Simulation summary

HSE06+D3 run on Pb₅Sr₃TeBr₁₄ (space group Imm2) finished: theoretical E_g = 2.80 eV
r2SCAN meta-GGA run on Al₂Sr₃O₆ (space group I4/mmm) finished: theoretical E_g = 2.64 eV [experiment: Al2Sr3O6 (Pa-3): band gap 6.3 eV]